Formula  Space group  Case  Functional  Remark  Result
cubic elemental tantalum  No. 229  substitutional P on the Ta site at the maximum of the generalized stacking fault energy (GSFE) curve for 1/2[1-11] slip on the (110) plane  r²SCAN  not checked against measurements  segregation energy at the site closest to the fault plane (negative = bound) -0.722 eV; Δγ per 1% of sites (dilute random solution estimate) -23.4 mJ/m²
additional Rh atom in phosphosilicate glass (PSG) containing one P atom for every eight Si atoms  -  charge q = +2, EF − E_VBM = Eg/2, mean of the per-cell minimum-energy sites  r²SCAN  not checked against measurements; the glass is a bond-switching model  E_sol (ref. bulk Rh) 5.37 eV; solution energy relative to a free Rh atom -0.04 eV
GaN(0001) with OH on three in four of the top Ga atoms and H2O on the rest  -  recoil ejection of N from the surface, N recoil perpendicular to and away from the surface, site 2.95 Å below the outermost atom, 4 N–Ga surface bonds, cell area 1.05 nm², 0 K  r2SCAN molecular dynamics  not checked against measurements  estimated residual outward kinetic energy of N after escape, for a recoil energy of 11.95 eV 0.30 eV; estimated residual outward kinetic energy of N after escape, for a recoil energy of 12.84 eV 1.58 eV
one O atom on free-standing monolayer 1H-MoS2 with two S vacancies, one in each face and as close as they can be  -  -  HSE06-D3(BJ) on r2SCAN+rVV10 geometries  r2SCAN+rVV10 missed the one such barrier measured; bonds of the sheet break open; only between two bound sites, not for getting free; assumes that the spin changes freely; leaving the opening costs more; partly strain, at r2SCAN+rVV10's lattice constant  energy barrier from its landing spot through the sheet to the opposite side 0.98 eV
baddeleyite-type hafnium(IV) oxide  -  W_Hf-C_O, charge -1, spin 1/2, on the O site with 4 Hf at a mean 2.20 Å, about C1 symmetry, nucleus: C with 1 W at 1.85 Å and 3 Hf at 2.26 to 2.32 Å, part of the defect, 1.85 Å from the atom with the most spin  HSE  -  principal ¹³C hyperfine coupling constant of smallest magnitude -4.30 MHz; ¹³C hyperfine principal value A2 (intermediate in magnitude) -14.5 MHz; A(¹³C) principal value (largest in magnitude) -18.8 MHz; core contribution to A_iso(¹³C) 7.57 MHz
Ge  Fd-3m  ordered alloy with Sn on 1 of 8 Ge sites, neutral Ge7Sn cell of symmetry P-43m, in shear on (111) along [11-2], other stresses relaxed  GGA-PBEsol  not checked against measurements; earlier instabilities weren't tested  ideal shear strength τ_max (first peak of true stress vs. strain) 3.91 GPa; γ_eng at τ_peak 21 %; relative change in ideal shear strength τ_max vs. the pure host -17.6 %
interstitial O near the interface of Al2O3 on cation-terminated In0.5Ga0.5As(001)  -  6.0 Å into the In0.5Ga0.5As from interface 2, the lower cation-terminated (001) face of In0.5Ga0.5As against Al2O3, bonded to 1 As + 1 Ga + 1 In at charge +2, bonded to 2 Ga + 2 In at charge -2  HSE  one site in one model; one charge is only metastable; its depth differs with its charge; this method missed its lab check; includes rebonding  vertical transition level relative to the valence band maximum of In0.5Ga0.5As, q = +1 → 0 0.99 eV; E_relax after vertical transition (+1 → 0) 1.14 eV; mass-weighted displacement ΔQ between charge states +1 and 0 20.9 amu^½ Å
gas-phase reaction MoCp2 + SiF(OH)(OSiH3)2 → MoH(OSiF(OSiH3)2)Cp2  -  second reactant: a molecular model of a silanol beside a fluoride; surface modeled: silica  r2SCAN-D4//ωB97X-D3(BJ)  not checked against measurements  ΔH_rxn at 298 K -145.4 kJ/mol
zinc-blende gallium(III) antimonide  -  B_i defect, minimum-energy geometry along the jump path  r²SCAN  a rival form or path lies close; not checked against measurements  relaxation volume at charge +1, Fermi level at the top of the valence band 14.2 Å^3; relaxation volume ΔV_rel of the +1 charge state, Fermi energy at the conduction band edge 36.8 Å^3
gaseous LaHCl2  -  name: dichlorohydridolanthanum  G0W0@ωB97X-D3(BJ)//ωB97X-D3(BJ)  not checked against measurements  IE of occupied level 1, numbered from the top with degenerate levels merged 9.6 eV; IE of occupied level 2, numbered from the top with degenerate levels merged 11.4 eV; IE of occupied level 3, numbered from the top with degenerate levels merged 11.6 eV; IE of occupied level 4, numbered from the top with degenerate levels merged 11.8 eV; IE of occupied level 5, numbered from the top with degenerate levels merged 12.2 eV; IE of occupied level 6, numbered from the top with degenerate levels merged 23.1 eV
amorphous In-Zn oxide (In:Zn = 5:1)  -  Zn atom (bonded to 5 O; 3.96 Å from the defect) at an O vacancy holding two H (charge +2; as one H on metal and a hydroxyl; the missing O was bonded to 3 In; nearest metals In at 2.0 Å, In at 2.1 Å, In at 2.3 Å, Zn at 3.4 Å and In at 3.6 Å)  HSE06 on r2SCAN geometries  such values missed their lab check; a learned potential made the glass; the sign means little, as η is near 1  ⁶⁷Zn NMR quadrupolar coupling parameter C_Q 20.1 MHz
amorphous ternary oxide containing indium and zinc in a mole ratio of 1 to 5  -  Zn atom (bonded to 4 O at 1.98 to 2.02 Å) (the lower in coupling of 2 such), defect-free, melt-quenched sample 5  r²SCAN  such values missed their lab check; a learned potential made the glass  ⁶⁷Zn NMR quadrupolar coupling parameter C_Q -13.3 MHz; asymmetry parameter η of the electric field gradient tensor 0.37
4H-carborundum  No. 186  F_i-V_Si, Si_k site, net magnetic moment 1 μB when the charge is -2 and 0 μB when it is -3  HISS  such barriers missed their lab check, and real ones can be far lower  classical electron capture barrier at charge -2 from the configuration coordinate diagram 0.01 eV; nonradiative electron capture barrier in the Marcus approximation, charge state -2 before capture 0.01 eV
GeO2 (amorphous)  -  one H2O molecule, static structure, most stable location in one simulation box, center-to-nearest-atom distance in undisturbed glass: 1.74 Å, shortest contact: H···O 1.75 Å  r2SCAN+rVV10  a learned potential made the glass  net molecular charge (Bader) 0.08 e; length of the molecule's longest bond 0.990 Å; maximum host-atom displacement 0.89 Å; energy cost of deforming the glass 1.08 eV
the gas-phase reaction Cu(nacnac)(PH3) → Cu(nacnac) + PH3  -  nacnac: N,N'-dimethyl-2,4-pentanediiminato  a collision-limit estimate on ωB97M-V//PBE0-D3(BJ)  not checked against measurements  maximum possible log10 k∞ at 200 °C, k∞ in s⁻¹ 6.2; maximum possible log10 k∞ at 300 °C, k∞ in s⁻¹ 8.2; maximum possible log10 k∞ at 400 °C, k∞ in s⁻¹ 9.5
dissociation of adsorbed CH3CH into CH2CH* and H* on Al-terminated ZrAl3(110) (D0₂₃ structure)  -  -  harmonic transition-state theory on RPBE//rev-vdW-DF2  -  log10(kf/s⁻¹) at 200 °C -0.4; log10(kf/s⁻¹) at 300 °C 1.8; log10(kf/s⁻¹) at 400 °C 3.5; log10 of the site-normalized backward rate constant in s⁻¹ at unit coverages, 300 °C 5.7
amorphous mixed oxide of indium, gallium and zinc in the atomic proportions 1:1:2  -  O atom (bonded to 1 In, 1 Ga and 2 Zn; 3.29 Å from the defect) at an O vacancy (charge +2; the missing O was bonded to 4 Zn; nearest metals Zn at 1.9 Å, Zn at 2.2 Å, Zn at 2.4 Å, Zn at 2.7 Å and Zn at 2.9 Å)  LAK on r2SCAN geometries  such values missed their lab check; a learned potential made the glass  C_Q(¹⁷O) 2.43 MHz
unmodified rhodium (111)  -  ordered monolayer of the phosphonic acid C4H11O3P (R-PO(OH)2 → RPO3* + H2, R = butyl), packing density 4.6 molecules/nm², 2 per supercell  rev-vdW-DF2  this kind of calculation missed its lab check  SAM thickness (uncoated surface's top atom to molecules' top atom, H atoms excluded) 7.1 Å
free-OH-terminated a-SiO2 with 0.7 HF/nm² adsorbed (rearranged structure)  -  periodic surface cell, 1.45 nm² in area  r2SCAN+rVV10  a rebuilt layer, which a real surface needn't reach; from a provisional projection; one patch of a glass that a learned potential made  H-O ICOHP (avg.), added H attached to 1 O -9.37 eV; ⟨ICOBI⟩(H–O), added H, CN_O = 1 0.76
gaseous nPrNH2  -  name: propylamine  binary-encounter-Bethe (BEB) theory on G0W0 levels//ωB97X-D3(BJ)  not checked against measurements  E(σ_max) for electron-impact ionization 74 eV
the aqueous cleavage of the Sc-N bond of Sc(OH)F(H2O)-NHSc(OH)2(H2O) (a cluster model of ScN) by HF with H3O⁺  -  3 further explicit waters, etchant at 1 mol/L, its parts already together, a path on which the metal first binds the new group  ωB97M-V/SMD//B3LYP-D4  this method missed its lab check; includes the metal's uptake of water; the metal may hold too few waters; forms with a further bridge, which can be much lower, were left out  Eel(reactant complex) − Eel(separated reactants) -260.2 kJ/mol; ΔE‡_el (separated reactants → TS1, Sc-F bond formation) -239.4 kJ/mol; ΔEel of the intermediate vs. separated reactants (scissile bond intact, new non-aqua ligand on the metal) -294.9 kJ/mol; electronic energy of TS2 (Sc-N bond cleavage and H transfer) relative to the separated reactants -231.8 kJ/mol; electronic energy of the product complex relative to the isolated reactants -358.5 kJ/mol
β-phase Si3N4(0001) with surface group densities of 6.0 nm⁻² (NH2) and 6.0 nm⁻² (NH)  -  reaction N-SiH2(NEt2)* + NH2 → N-SiH2(NH2)* + NEt2 (ligand's substitution by a radical; following N-H* + SiH2(NEt2)2 → N-SiH2(NEt2)* + HNEt2; the grafted Si is bonded to one NH of the surface), slab model with a 1.50 nm² lateral cell  r2SCAN+rVV10  -  bond distance of the new Si-N bond in the product state 1.73 Å
F-43m phase of GaP with Si-for-Ga substitution at 6.25% of the Ga positions (doping level 1.5×10²¹ cm⁻³)  -  periodically repeated neutral dopants, lattice constants fixed at the undoped r2SCAN values, no SOC  TASK on r2SCAN geometries  not checked against measurements; the sampled k-points may miss some valleys  Fermi energy measured from the bottom of the conduction band in the dopant-free host with as many added electrons and a uniform neutralizing background 0.330 eV
Mn-doped zinc-blende ZnO (16.7% of cations replaced)  -  σ = 0, single SQS configuration, Zn40Mn8O48  DFT-LDA  not checked against measurements; a structure has almost no gap, so the k-mesh may be too coarse; an electronic state is unsure  energy relative to the wurtzite-type (B4) structure 9.5 meV per formula unit